Calculated properties

compound  space group  case  functional  remark  result
Ni15ZnAl4  No. 123  -  r²SCAN with spin–orbit coupling  -  anisotropy constant K 0.012 MJ/m³; magnetocrystalline anisotropy (MCA) 0.0011 meV per magnetic atom
VNi2Pd  No. 139  -  r2SCAN  -  Weiss temperature -4.0 K
Pt2AuZn2  No. 127  recoil-free γ-ray resonance absorption by gold-197  r2SCAN  -  Au quadrupole splitting 0.80 mm/s; principal EFG component V_zz at the Au site 7.50 ×10²¹ V/m²; (V_xx − V_yy)/V_zz at the Au site 0.00
As2Se2S  C2/m  -  r²SCAN+rVV10  -  rms atomic displacement of arsenic per Cartesian direction at 298 K 0.130 Å; rms atomic displacement of selenium per Cartesian direction at 298 K 0.122 Å; rms atomic displacement of sulfur per Cartesian direction at 298 K 0.111 Å
Mo2N  Pbcn  -  r2SCAN  -  spectral width of the hyperbolic regime 0.00 eV
BaCoN3  Cmcm  -  r²SCAN with spin–orbit coupling  -  Co orbital moment for magnetization along the a axis 0.038 μ_B; Co orbital moment for magnetization along the b axis 0.039 μ_B
zinc-blende silicon carbide  -  substitutional Ba impurity at the Si site  HSE06  -  zero-phonon line for hole capture in charge state 0 1.31 eV; relaxation energy E_rel (hole capture, initial charge 0) 0.45 eV; average vibrational quantum for hole capture by a center of charge 0 73 meV; lower bound on the Huang–Rhys factor S for hole capture in charge state 0 6.1; classical energy barrier for hole capture by multiphonon emission at charge 0 0.42 eV; emission peak energy for radiative hole capture in charge state 0 0.86 eV
WCrIr2  I4/mmm  193Ir Mössbauer spectrum  r2SCAN  -  Ir quadrupole splitting 0.12 mm/s; principal EFG component V_zz at the Ir site 0.81 ×10²¹ V/m²; (V_xx − V_yy)/V_zz at the Ir site 0.00
Sr2Pd3P3  No. 71  -  r²SCAN with spin–orbit coupling  The undoped crystal's own electrons and holes change the coefficient by 10 μV/K or more up to 10²¹ per cm³ at 300 K, up to 10²¹ at 600 K and up to 10²¹ at 900 K, and the second set's often at heavier doping and lower temperature too. Those values, of which some even have their sign reversed, hang on the overlap, and on giving electrons and holes the same relaxation time. r2SCAN can close a real gap  undoped electrical conductivity over relaxation time along the c axis at 300 K 62 ×10¹⁸ per Ω m s
LaAuIn  Pnma  -  r2SCAN  -  absolute value of the nuclear quadrupole coupling constant of gold 195 MHz; highest NQR transition frequency for Au 99.2 MHz
FeCoAlGe  P4mm  -  r²SCAN with spin–orbit coupling  -  Co orbital moment for magnetization along the a axis 0.020 μ_B
PbSn3Te4  No. 221  -  GW (G₀W₀@HSE06)  -  calculated lowest direct bandgap 0.29 eV
YbCo6Ge6  No. 191  -  r2SCAN  The state that began with all its spins parallel has moments of quite other sizes, and lies 7.1 meV per spin above this order in r2SCAN, which is far less than in the model. So its spins don't follow the model, and none of these values can be relied on  Weiss temperature -0.46 K
Gd2SBr2  No. 166  -  r2SCAN  -  AFM ordering temperature (T_N) 66 K; magnetic transition temperature from mean-field theory (MFT) 124 K; energy span of the magnon dispersion 15 meV
C19H16FN3O  No. 2  -  r²SCAN+rVV10 shifted to the HSE06 gap  -  Abbe number 9.9
PtCuGa4  P4/mmm  -  r2SCAN  -  principal EFG component V_zz at the Pt site -0.96 ×10²¹ V/m²; (V_xx − V_yy)/V_zz at the Pt site 0.00